First-principles data

transition-state theory on r²SCAN+rVV10 predicts that (cyclopentadienyl)tris(dimethylamido)hafnium adsorbed on a full inhibitor layer of benzotriazole (bound by benzotriazole + OH* → C6H4N3* + H2O; 2.1 per nm²) on amorphous SiO2 with 4.1 OH per nm² (1.45 nm² cell, gas at 10 Pa) (remark: not checked against measurements; one patch of a glass that a learned potential made; the slab has a lower form; with estimated vibrations) has a log10 of the equilibrium site occupancy (fraction of sites) by the intact molecule at 250 °C, neglecting reactions of -6.7.